DFT results

- HgP2 [P6_3/mmc, hexagonal], temperature: 600, bands: hse06, carriers: holes, doping: 21: perturbation theory (r²SCAN) high-frequency dielectric constant used as input to AMSET 18.8
- Ga2CuAsS2 [I-4m2, tetragonal]: perturbation theory (r²SCAN) high-frequency dielectric constant used as input to AMSET 9.4
- MgZn4Te5 [I-4], temperature: 900, bands: hse06, carriers: holes, doping: 19: perturbation theory (r²SCAN) high-frequency dielectric constant used as input to AMSET 7.1
- PdAg2O2 [Immm, orthorhombic]: perturbation theory (r²SCAN) high-frequency dielectric constant used as input to AMSET 9.8
- Zn4CdSe4S [Imm2, orthorhombic]: perturbation theory (r²SCAN) high-frequency dielectric constant used as input to AMSET 6.2
- SnBaGe3O9 [P-6c2, hexagonal]: perturbation theory (r²SCAN) high-frequency dielectric constant used as input to AMSET 3.0
- corundum-type In2S3, temperature: 300, bands: hse06, carriers: holes, doping: 19: perturbation theory (r²SCAN) high-frequency dielectric constant used as input to AMSET 7.9
- Ga2Te2S [Cc, monoclinic]: perturbation theory (r²SCAN) high-frequency dielectric constant used as input to AMSET 7.8
- MgNa2GeTe4 [I-42m, tetragonal]: perturbation theory (r²SCAN) high-frequency dielectric constant used as input to AMSET 7.5
- KSn [I41/acd]: perturbation theory (r²SCAN) high-frequency dielectric constant used as input to AMSET 8.8
- rock-salt CaTe: perturbation theory (r²SCAN) high-frequency dielectric constant used as input to AMSET 5.9
- K3P [P6_3/mmc, hexagonal]: perturbation theory (r²SCAN) high-frequency dielectric constant used as input to AMSET 5.8
- BiAlCdTe [Pca2_1, orthorhombic], temperature: 300, bands: hse06, carriers: electrons, doping: 19: perturbation theory (r²SCAN) high-frequency dielectric constant used as input to AMSET 10.4
- Mg4TeSe2S [P-4m2, tetragonal]: perturbation theory (r²SCAN) high-frequency dielectric constant used as input to AMSET 4.4
- AgZn2GaO4 [I-42m]: perturbation theory (r²SCAN) high-frequency dielectric constant used as input to AMSET 5.0
- CaLi2GeO4 [I-42m, tetragonal]: perturbation theory (r²SCAN) high-frequency dielectric constant used as input to AMSET 3.1
- AlHg2CuTe4 [I-4, tetragonal], temperature: 900, bands: hse06, carriers: holes, doping: 19: perturbation theory (r²SCAN) high-frequency dielectric constant used as input to AMSET 11.4
- GaLiTeS [Pna2_1, orthorhombic], temperature: 600, bands: hse06, carriers: electrons, doping: 19: perturbation theory (r²SCAN) high-frequency dielectric constant used as input to AMSET 5.6
- Zn4KP3 [R-3m, rhombohedral]: perturbation theory (r²SCAN) high-frequency dielectric constant used as input to AMSET 9.1
- AgLaOTe [P4/nmm, tetragonal], temperature: 900, bands: hse06, carriers: holes, doping: 19: perturbation theory (r²SCAN) high-frequency dielectric constant used as input to AMSET 7.5
- Sr3P2 [I-42d]: perturbation theory (r²SCAN) high-frequency dielectric constant used as input to AMSET 8.0
- BeHgSe2 [I-42d, tetragonal], temperature: 600, bands: hse06, carriers: holes, doping: 19: perturbation theory (r²SCAN) high-frequency dielectric constant used as input to AMSET 7.9
- ZnNa2S2 [Ibam, orthorhombic]: perturbation theory (r²SCAN) high-frequency dielectric constant used as input to AMSET 4.0
- SnRb2P2 [Ibam, orthorhombic]: perturbation theory (r²SCAN) high-frequency dielectric constant used as input to AMSET 5.2
- K2Te3 [Pnma]: perturbation theory (r²SCAN) high-frequency dielectric constant used as input to AMSET 8.6
- Tl2P2S6 [Immm, orthorhombic]: perturbation theory (r²SCAN) high-frequency dielectric constant used as input to AMSET 5.8
- wurtzite LaN [P63mc]: perturbation theory (r²SCAN) high-frequency dielectric constant used as input to AMSET 6.6
- zinc-blende ZnO: perturbation theory (r²SCAN) high-frequency dielectric constant used as input to AMSET 4.5
- PdLi2O2 [Immm, orthorhombic]: perturbation theory (r²SCAN) high-frequency dielectric constant used as input to AMSET 4.9
- HgAg2GeS4 [Pc, monoclinic]: perturbation theory (r²SCAN) high-frequency dielectric constant used as input to AMSET 7.3
- HfMgN2 [I4_1/amd, tetragonal]: perturbation theory (r²SCAN) high-frequency dielectric constant used as input to AMSET 7.4
- Ga2GeSe [I-42d, tetragonal]: perturbation theory (r²SCAN) high-frequency dielectric constant used as input to AMSET 12.1